DFT results

NaYSeTe [I212121] | DFT (PBEsol) | lowest optical phonon frequency at Γ (imaginary shown as negative) 52.01 cm⁻¹ | orientationally averaged electronic relative permittivity εr,∞ 6.285 | n∞ (orientational average) 2.507